Rh<sub>2</sub>RuTa (P4/mmm), Ir dopant on a Ru site, sublattice concentration 1/8; DFT-PBEsol; near-Fermi-level density of states (DOS, window half-width ≈ 0.4 eV): 0.739 states/eV per atom
GaSb (P42/mnm), neutral Sb vacancy, 32-atom cell; DFT (r2SCAN); mean radial shift ⟨Δr⟩ of the defect's first neighbours (negative if inward): -0.118 Å; largest host-atom relaxation distance: 0.647 Å
GaRh<sub>2</sub>CaSi(100) (P4/nmm), 4.1 Å slab; hybrid DFT (HSE06) (remark: doubtful: it includes the strain energy of another functional's geometry); γ<sub>surf</sub>: 1.38 J/m^2
ordered ZnS<sub>0.5</sub>Te<sub>0.5</sub> (R3m), neutral vacant S site (site 2 of 2), 32-atom host supercell, chemical potentials taken from the elemental phases; hybrid DFT (HSE06) (remark: doubtful: it includes the strain energy of another functional's geometry); formation enthalpy: 3.77 eV
Bi<sub>3</sub>Mg<sub>4</sub>K (R-3m); DFT (r2SCAN); volume per atom: 32.1 Å3/atom
NiZrSi(11-20) (P6<sub>3</sub>mc), 8.0 Å slab; HSE12s (remark: doubtful: it includes the strain energy of another functional's geometry); γ<sub>surf</sub>: 2.44 J/m^2
ScTiNi (Pnma); vdW-DF-cx (remark: doubtful: it includes the strain energy of another functional's geometry); formation energy: -0.36 eV/atom
Hf2CrIn (P4/mmm), (110) surface, 9.2 Å film; DFT-PBEsol; nearest-neighbor distance averaged over all atoms: 2.744 Å; slab thickness between the outermost nuclei: 7.278 Å
Al<sub>6</sub>Ga<sub>2</sub>Sr (P4/mmm), neutral vacant Ga site, 36-atom host supercell, chemical potentials taken from the elemental phases; DFT (r2SCAN) (remark: doubtful); formation enthalpy: 0.78 eV
Ni<sub>2</sub>Y<sub>2</sub>Se (R-3m); DFT-PBEsol; volume per atom: 19.6 Å3/atom
ZnLiNaO<sub>2</sub>(100) (C2/m), 5.3 Å slab; DFT (LDA); electron affinity: 2.26 eV
GaAu<sub>2</sub>Ba<sub>5</sub> (Fmmm), Li dopant on an Au site, sublattice concentration 1/8; BEEF-vdW; near-Fermi-level density of states (DOS, window half-width ≈ 0.4 eV): 1.060 states/eV per atom
GaIn<sub>2</sub>N<sub>3</sub> (C222<sub>1</sub>), neutral vacant Ga site, 24-site supercell; DFT-PBEsol (remark: doubtful: the moment doesn't fit the electron count, so bands are partly filled on this k-mesh); net spin magnetisation per cell: 2.851 Bohr magnetons; maximum local spin moment: 0.543 Bohr magnetons
LiInI4O12, Ge substituting for I (site 2 of 2) in a sheet, 1 in 8; r²SCAN+D3(BJ)-ATM (remark: doubtful); electron affinity: 6.35 eV
BiPbCsCl<sub>6</sub>(11-20) (P312), 11.0 Å slab; PBEsol+D3(BJ); ionization potential: 6.86 eV
Cr<sub>3</sub>MoV<sub>4</sub> (Pmmm), neutral vacant Cr site (14-fold site), 32-atom host supercell, chemical potentials taken from the elemental phases; DFT-PBEsol; formation enthalpy: 3.15 eV
RuCo2Ni2Al5 (Amm2), (010) surface, 6.0 Å film; DFT-PBEsol; WF: 4.89 eV
Cd3ZnS2Se2 (Amm2); hybrid DFT (HSE06); theoretical widest band gap in the vicinity of the Fermi level: 0.929 eV; theoretical energy gap between occupied and unoccupied states: 0.929 eV
Cd<sub>2</sub>Mg<sub>4</sub>YLa (P4/mmm); DFT (r2SCAN); compression modulus: 45 GPa
ThSrK<sub>2</sub>S<sub>4</sub> (P2/m), neutral vacant K site (site 2 of 2), 48-atom host supercell, chemical potentials taken from the elemental phases; DFT (LDA) (remark: doubtful: it includes the strain energy of another functional's geometry); formation enthalpy: 4.10 eV
Ru<sub>5</sub>Nb<sub>2</sub>Ti<sub>3</sub>(110) (P4/mmm), 6.5 Å slab; hybrid DFT (HSE06) (remark: doubtful); near-Fermi-level density of states (DOS, window half-width ≈ 0.2 eV): 0.498 states/eV per atom
Ga<sub>2</sub>Cu<sub>4</sub>Au<sub>5</sub> (C2/m); DFT (r2SCAN); lattice constant a: 8.788 Å; lattice constant b: 3.867 Å; unit-cell edge length c: 9.964 Å; density ρ: 13.86 g cm⁻³; nearest-neighbor distance averaged over all atoms: 2.647 Å; lattice angle β of the conventional cell: 102.7 °
SnPt<sub>6</sub>Nb (P4/mmm), neutral Pt-on-Sn antisite, 32-site supercell; DFT (r2SCAN); mean radial shift ⟨Δr⟩ of the defect's first neighbours (negative if inward): -0.004 Å; largest host-atom relaxation distance: 0.034 Å
NbTa<sub>2</sub>ZrN<sub>4</sub> (P4mm); r²SCAN+SOC; near-Fermi-level density of states (DOS, window half-width ≈ 0.4 eV): 0.382 states/eV per atom